DFT results

PBEsol + Boltzmann transport with a constant mean free path run on ScCu2 in I4/mmm, r2SCAN structure (remark: the same calculation in r2SCAN missed its lab check) finished: low-field Hall coefficient R0 for H ∥ a at T = 295 K = -2.13 ×10⁻¹⁰ m³/C, ordinary part of the weak-field Hall coefficient at 295 K for H//c (RH < 0 if electron-like) = 2.50 ×10⁻¹⁰ m³/C, directionally averaged low-field Hall coefficient R0 at T = 295 K = -0.587 ×10⁻¹⁰ m³/C
r2SCAN + SOC + Boltzmann transport with a constant relaxation time run on tetragonal Y5Ni2Bi in I4/mcm, geometry optimized at the r²SCAN level (remark: the same calculation in r2SCAN missed its lab check on Hall coefficients for a constant mean free path) finished: low-field Hall coefficient R0 for H ∥ a at T = 295 K = 8.81 ×10⁻¹⁰ m³/C, ordinary part of the weak-field Hall coefficient at 295 K for H//c (RH < 0 if electron-like) = -8.68 ×10⁻¹⁰ m³/C, directionally averaged low-field Hall coefficient R0 at T = 295 K = 2.98 ×10⁻¹⁰ m³/C
r2SCAN + Boltzmann transport with a constant mean free path run on tetragonal Mg2Rh5GeB2 in P4/mbm, geometry optimized at the r²SCAN level (remark: this method missed its lab check) finished: low-field Hall coefficient R0 for H ∥ a at T = 295 K = 11.9 ×10⁻¹⁰ m³/C, ordinary part of the weak-field Hall coefficient at 295 K for H//c (RH < 0 if electron-like) = 9.08 ×10⁻¹⁰ m³/C, directionally averaged low-field Hall coefficient R0 at T = 295 K = 11.0 ×10⁻¹⁰ m³/C
r2SCAN + SOC + Boltzmann transport with a constant relaxation time run on tetragonal BaAu2Sn2 in P4/nmm, geometry optimized at the r²SCAN level (remark: the same calculation in r2SCAN missed its lab check on Hall coefficients for a constant mean free path; so anisotropic that a polycrystal's value can lie far from the mean) finished: low-field Hall coefficient R0 for H ∥ a at T = 295 K = 5.10 ×10⁻¹⁰ m³/C, ordinary part of the weak-field Hall coefficient at 295 K for H//c (RH < 0 if electron-like) = -2.54 ×10⁻¹⁰ m³/C, directionally averaged low-field Hall coefficient R0 at T = 295 K = 2.55 ×10⁻¹⁰ m³/C
r2SCAN + SOC + Boltzmann transport with a constant mean free path run on orthorhombic TaRuB in Pmma, r²SCAN geometry, b < c < a setting (remark: the same calculation in r2SCAN missed its lab check; a component's sign depends on the scattering that is assumed; so anisotropic that a polycrystal's value can lie far from the mean) finished: low-field Hall coefficient R0 for H ∥ a at T = 295 K = -1.24 ×10⁻¹⁰ m³/C, ordinary Hall coefficient for B ∥ b and ωcτ ≪ 1 at 295 K (RH < 0 for electrons) = -8.25 ×10⁻¹⁰ m³/C, ordinary part of the weak-field Hall coefficient at 295 K for H//c (RH < 0 if electron-like) = -2.66 ×10⁻¹⁰ m³/C, directionally averaged low-field Hall coefficient R0 at T = 295 K = -4.05 ×10⁻¹⁰ m³/C
HSE06 + Boltzmann transport with a constant relaxation time run on LaZn4 in Cmcm, r2SCAN structure, axes c < a < b (remark: the same calculation in r2SCAN missed its lab check on Hall coefficients for a constant mean free path) finished: low-field Hall coefficient R0 for H ∥ a at T = 295 K = 3.41 ×10⁻¹⁰ m³/C, ordinary Hall coefficient for B ∥ b and ωcτ ≪ 1 at 295 K (RH < 0 for electrons) = -2.22 ×10⁻¹⁰ m³/C, ordinary part of the weak-field Hall coefficient at 295 K for H//c (RH < 0 if electron-like) = -1.43 ×10⁻¹⁰ m³/C, directionally averaged low-field Hall coefficient R0 at T = 295 K = -0.079 ×10⁻¹⁰ m³/C
r2SCAN + Boltzmann transport with a constant mean free path run on tetragonal Ir3Si in I4/mcm, geometry optimized at the r²SCAN level (remark: this method missed its lab check; the mean Hall coefficient's sign depends on the scattering that is assumed; the bands' parts of the mean Hall coefficient nearly cancel, so unequal scattering could change even its sign) finished: low-field Hall coefficient R0 for H ∥ a at T = 295 K = 1.05 ×10⁻¹⁰ m³/C, ordinary part of the weak-field Hall coefficient at 295 K for H//c (RH < 0 if electron-like) = 2.49 ×10⁻¹⁰ m³/C, directionally averaged low-field Hall coefficient R0 at T = 295 K = 1.53 ×10⁻¹⁰ m³/C
r2SCAN + SOC + Boltzmann transport with a constant relaxation time run on TaPt3 in Pmmn, r2SCAN structure, axes a < c < b (remark: the same calculation in r2SCAN missed its lab check on Hall coefficients for a constant mean free path; so anisotropic that a polycrystal's value can lie far from the mean) finished: low-field Hall coefficient R0 for H ∥ a at T = 295 K = 11.4 ×10⁻¹⁰ m³/C, ordinary Hall coefficient for B ∥ b and ωcτ ≪ 1 at 295 K (RH < 0 for electrons) = 3.88 ×10⁻¹⁰ m³/C, ordinary part of the weak-field Hall coefficient at 295 K for H//c (RH < 0 if electron-like) = 3.52 ×10⁻¹⁰ m³/C, directionally averaged low-field Hall coefficient R0 at T = 295 K = 6.26 ×10⁻¹⁰ m³/C
r2SCAN + Boltzmann transport with a constant mean free path run on cubic perovskite SrNbO3 in Pm-3m, geometry optimized at the r²SCAN level (remark: this method missed its lab check) finished: ordinary Hall coefficient for ωcτ ≪ 1 at 295 K (RH < 0 for electrons) = -3.09 ×10⁻¹⁰ m³/C
r2SCAN + Boltzmann transport with a constant relaxation time run on hexagonal Bi2Ta3S6 in P63/mcm, geometry optimized at the r²SCAN level (remark: this method missed its lab check on Hall coefficients for a constant mean free path) finished: low-field Hall coefficient R0 for H ∥ a at T = 295 K = 11.2 ×10⁻¹⁰ m³/C, ordinary part of the weak-field Hall coefficient at 295 K for H//c (RH < 0 if electron-like) = 48.8 ×10⁻¹⁰ m³/C, directionally averaged low-field Hall coefficient R0 at T = 295 K = 23.7 ×10⁻¹⁰ m³/C
LAK + Boltzmann transport with a constant mean free path run on tetragonal LuB2C2 in P4/mbm, geometry optimized at the r²SCAN level (remark: the same calculation in r2SCAN missed its lab check) finished: low-field Hall coefficient R0 for H ∥ a at T = 295 K = -3.28 ×10⁻¹⁰ m³/C, ordinary part of the weak-field Hall coefficient at 295 K for H//c (RH < 0 if electron-like) = -1.49 ×10⁻¹⁰ m³/C, directionally averaged low-field Hall coefficient R0 at T = 295 K = -2.68 ×10⁻¹⁰ m³/C
PBEsol + Boltzmann transport with a constant mean free path run on tetragonal Y3Au2 in P4/mbm, geometry optimized at the r²SCAN level (remark: the same calculation in r2SCAN missed its lab check) finished: low-field Hall coefficient R0 for H ∥ a at T = 295 K = -4.01 ×10⁻¹⁰ m³/C, ordinary part of the weak-field Hall coefficient at 295 K for H//c (RH < 0 if electron-like) = 14.6 ×10⁻¹⁰ m³/C, directionally averaged low-field Hall coefficient R0 at T = 295 K = 2.20 ×10⁻¹⁰ m³/C
PBEsol + Boltzmann transport with a constant mean free path run on tetragonal Li4RhH4 in I4/m, geometry optimized at the r²SCAN level (remark: the same calculation in r2SCAN missed its lab check; a component's sign depends on the scattering that is assumed) finished: low-field Hall coefficient R0 for H ∥ a at T = 295 K = -0.413 ×10⁻¹⁰ m³/C, ordinary part of the weak-field Hall coefficient at 295 K for H//c (RH < 0 if electron-like) = -8.00 ×10⁻¹⁰ m³/C, directionally averaged low-field Hall coefficient R0 at T = 295 K = -2.94 ×10⁻¹⁰ m³/C
r2SCAN + Boltzmann transport with a constant mean free path run on monoclinic Ca2Pd2Ga in C2/c, r²SCAN geometry, b < c < a setting (remark: this method missed its lab check; the mean Hall coefficient's sign depends on the scattering that is assumed; so anisotropic that a polycrystal's value can lie far from the mean) finished: directionally averaged low-field Hall coefficient R0 at T = 295 K = 5.96 ×10⁻¹⁰ m³/C
HSE06 + Boltzmann transport with a constant mean free path run on hexagonal Li2CuAs in P63/mmc, geometry optimized at the r²SCAN level (remark: the same calculation in r2SCAN missed its lab check; so anisotropic that a polycrystal's value can lie far from the mean) finished: low-field Hall coefficient R0 for H ∥ a at T = 295 K = -72.2 ×10⁻¹⁰ m³/C, ordinary part of the weak-field Hall coefficient at 295 K for H//c (RH < 0 if electron-like) = 120 ×10⁻¹⁰ m³/C, directionally averaged low-field Hall coefficient R0 at T = 295 K = -7.96 ×10⁻¹⁰ m³/C
LAK + Boltzmann transport with a constant relaxation time run on hexagonal ScCuSi in P-62m, geometry optimized at the r²SCAN level (remark: the same calculation in r2SCAN missed its lab check on Hall coefficients for a constant mean free path; so anisotropic that a polycrystal's value can lie far from the mean) finished: low-field Hall coefficient R0 for H ∥ a at T = 295 K = -4.82 ×10⁻¹⁰ m³/C, ordinary part of the weak-field Hall coefficient at 295 K for H//c (RH < 0 if electron-like) = 28.1 ×10⁻¹⁰ m³/C, directionally averaged low-field Hall coefficient R0 at T = 295 K = 6.14 ×10⁻¹⁰ m³/C
r2SCAN + Boltzmann transport with a constant relaxation time run on CaCu5-type LaCu5, geometry optimized at the r²SCAN level (remark: this method missed its lab check on Hall coefficients for a constant mean free path; a component's sign depends on the scattering that is assumed; so anisotropic that a polycrystal's value can lie far from the mean) finished: low-field Hall coefficient R0 for H ∥ a at T = 295 K = 0.386 ×10⁻¹⁰ m³/C, ordinary part of the weak-field Hall coefficient at 295 K for H//c (RH < 0 if electron-like) = -9.83 ×10⁻¹⁰ m³/C, directionally averaged low-field Hall coefficient R0 at T = 295 K = -3.02 ×10⁻¹⁰ m³/C
HSE06 + Boltzmann transport with a constant mean free path run on CaIrIn4 in Pmma, r2SCAN structure, axes b < c < a (remark: the same calculation in r2SCAN missed its lab check) finished: low-field Hall coefficient R0 for H ∥ a at T = 295 K = 7.73 ×10⁻¹⁰ m³/C, ordinary Hall coefficient for B ∥ b and ωcτ ≪ 1 at 295 K (RH < 0 for electrons) = 2.07 ×10⁻¹⁰ m³/C, ordinary part of the weak-field Hall coefficient at 295 K for H//c (RH < 0 if electron-like) = 10.2 ×10⁻¹⁰ m³/C, directionally averaged low-field Hall coefficient R0 at T = 295 K = 6.67 ×10⁻¹⁰ m³/C
HSE06 + Boltzmann transport with a constant relaxation time run on α-HfSb2, r²SCAN geometry, c < a < b setting (remark: the same calculation in r2SCAN missed its lab check on Hall coefficients for a constant mean free path; the mean Hall coefficient's sign depends on the scattering that is assumed; so anisotropic that a polycrystal's value can lie far from the mean) finished: low-field Hall coefficient R0 for H ∥ a at T = 295 K = -7.12 ×10⁻¹⁰ m³/C, ordinary Hall coefficient for B ∥ b and ωcτ ≪ 1 at 295 K (RH < 0 for electrons) = -8.92 ×10⁻¹⁰ m³/C, ordinary part of the weak-field Hall coefficient at 295 K for H//c (RH < 0 if electron-like) = -42.6 ×10⁻¹⁰ m³/C, directionally averaged low-field Hall coefficient R0 at T = 295 K = -19.6 ×10⁻¹⁰ m³/C
LAK + Boltzmann transport with a constant mean free path run on rhombohedral CaMo6S8 in R-3, geometry optimized at the r²SCAN level (remark: the same calculation in r2SCAN missed its lab check) finished: low-field Hall coefficient R0 for H ∥ a at T = 295 K = 7.64 ×10⁻¹⁰ m³/C, ordinary part of the weak-field Hall coefficient at 295 K for H//c (RH < 0 if electron-like) = 6.15 ×10⁻¹⁰ m³/C, directionally averaged low-field Hall coefficient R0 at T = 295 K = 7.14 ×10⁻¹⁰ m³/C
PBEsol + Boltzmann transport with a constant relaxation time run on β-LiSn in I41/amd, r2SCAN structure (remark: the same calculation in r2SCAN missed its lab check on Hall coefficients for a constant mean free path) finished: low-field Hall coefficient R0 for H ∥ a at T = 295 K = 8.44 ×10⁻¹⁰ m³/C, ordinary part of the weak-field Hall coefficient at 295 K for H//c (RH < 0 if electron-like) = 2.84 ×10⁻¹⁰ m³/C, directionally averaged low-field Hall coefficient R0 at T = 295 K = 6.57 ×10⁻¹⁰ m³/C
r2SCAN + SOC + Boltzmann transport with a constant relaxation time run on BaHg2Tl2 in P42/mnm, r2SCAN structure (remark: the same calculation in r2SCAN missed its lab check on Hall coefficients for a constant mean free path; the mean Hall coefficient's sign depends on the scattering that is assumed) finished: low-field Hall coefficient R0 for H ∥ a at T = 295 K = -3.08 ×10⁻¹⁰ m³/C, ordinary part of the weak-field Hall coefficient at 295 K for H//c (RH < 0 if electron-like) = 11.0 ×10⁻¹⁰ m³/C, directionally averaged low-field Hall coefficient R0 at T = 295 K = 1.62 ×10⁻¹⁰ m³/C
LAK + Boltzmann transport with a constant mean free path run on D1a WNi4, geometry optimized at the r²SCAN level (remark: the same calculation in r2SCAN missed its lab check) finished: low-field Hall coefficient R0 for H ∥ a at T = 295 K = 0.914 ×10⁻¹⁰ m³/C, ordinary part of the weak-field Hall coefficient at 295 K for H//c (RH < 0 if electron-like) = 1.60 ×10⁻¹⁰ m³/C, directionally averaged low-field Hall coefficient R0 at T = 295 K = 1.14 ×10⁻¹⁰ m³/C
PBEsol + Boltzmann transport with a constant mean free path run on orthorhombic TiNiSi in Pnma, r2SCAN cell and atomic positions, with c > a > b (remark: the same calculation in r2SCAN missed its lab check) finished: low-field Hall coefficient R0 for H ∥ a at T = 295 K = -126 ×10⁻¹⁰ m³/C, ordinary Hall coefficient for B ∥ b and ωcτ ≪ 1 at 295 K (RH < 0 for electrons) = 42.7 ×10⁻¹⁰ m³/C, ordinary part of the weak-field Hall coefficient at 295 K for H//c (RH < 0 if electron-like) = 33.1 ×10⁻¹⁰ m³/C, directionally averaged low-field Hall coefficient R0 at T = 295 K = -16.8 ×10⁻¹⁰ m³/C